K5IO6 (space group Cm)
functional: PBE
mass density: 3.20 g/cm³
energy above the lowest-energy combination of other phases: -109 meV/atom
cohesive energy E_c: 3.24 eV per atom

Ag2BiSe4Y (space group Imma)
functional: r2SCAN+rVV10
cell volume per atom: 24.2 Å3/atom

HfRu2Si2 (space group I4/mmm)
functional: r2SCAN
mass density: 9.47 g/cm³
energy above the lowest-energy combination of other phases: 81 meV/atom
cohesive energy E_c: 6.44 eV per atom
density of states at the Fermi level: 0.29 per eV per atom

CuFe2LiSe4 (space group Fmm2)
functional: r2SCAN
energy above the lowest-energy combination of other phases: 22 meV/atom

AsCsF6 (space group R-3m)
functional: r2SCAN
ε_∞ (r2SCAN): 1.96

NaTl2Pb (space group Fm-3m)
functional: r2SCAN
cell volume per atom: 29.1 Å3/atom

B4CaO7 (space group C2)
functional: r2SCAN
cell volume per atom: 8.1 Å3/atom

KCaAs (space group F-43m)
functional: HSE06
cell volume per atom: 33.1 Å3/atom

ScNiAl2 (space group Pnma)
functional: PBE
E_form: -0.61 eV per atom

K2PtAs2 (space group Cmcm)
functional: HSE06
calculated direct band gap: 0.96 eV

FFeMn2O3 (space group Ima2)
functional: r2SCAN+U+rVV10
mass density: 4.68 g/cm³
energy above the lowest-energy combination of other phases: 50 meV/atom

BeCu2S2 (space group Ibam)
functional: HSE06
calculated direct band gap: 1.54 eV
mass density: 4.47 g/cm³
energy above the lowest-energy combination of other phases: 143 meV/atom

MoO5V (space group P4/n)
functional: r2SCAN+U+rVV10
net magnetization: 0.00 μB per atom

CuPrTe2 (space group P21/c)
functional: PBE
E_form: -0.92 eV per atom

SrN2 (space group I4/mmm), no spin
functional: HSE06
cell volume per atom: 15.2 Å3/atom

F3Rb (space group R-3m)
functional: HSE06
calculated bandgap energy: 4.67 eV

TlAlF6 (space group P4122)
functional: PBE0
net magnetization: 0.00 μB per atom

AgBS2 (space group I-42d)
functional: PBE
calculated bandgap energy: 2.05 eV

BeGeSc (space group P63/mmc)
functional: r2SCAN
cell volume per atom: 15.6 Å3/atom

BaGe2Ni2 (space group Pnma)
functional: r2SCAN+rVV10
cell volume per atom: 20.1 Å3/atom

COsTc2 (space group P-6m2)
functional: r2SCAN
bulk modulus B_0: 382 GPa

AlCs2F6Li (space group Fm-3m)
functional: r2SCAN0
net magnetization: 0.00 μB per atom

La2O4Sr (space group R-3m)
functional: r2SCAN
net magnetization: 0.00 μB per atom

MgMoO6Ra2 (space group R-3m)
functional: r2SCAN+rVV10
E_form: -2.85 eV per atom

CCrO3 (space group P21/m)
functional: r2SCAN+U
cell volume per atom: 10.7 Å3/atom

VTc2Ga (space group Fm-3m)
functional: r2SCAN
bulk modulus B_0: 250 GPa

La3NbSn2Sb3 (space group P63/mcm)
functional: r2SCAN
E_form: -0.89 eV per atom

F5RbSi (space group I4/mmm)
functional: r2SCAN+rVV10
net magnetization: 0.00 μB per atom

ordered CrBr0.5Cl2.5 (space group Cm)
functional: r2SCAN+rVV10
E_form: -1.51 eV per atom

H7Mg2Mn (space group P-42m)
functional: HSE06
calculated direct band gap: 3.01 eV

HgAs2 (space group C2/m)
functional: r2SCAN+rVV10
E_form: 0.01 eV per atom

C16Na3Sn2 (space group C2/m)
functional: r2SCAN+rVV10
mass density: 2.89 g/cm³
energy above the lowest-energy combination of other phases: 46 meV/atom
cohesive energy E_c: 6.38 eV per atom
density of states at the Fermi level: 0.25 per eV per atom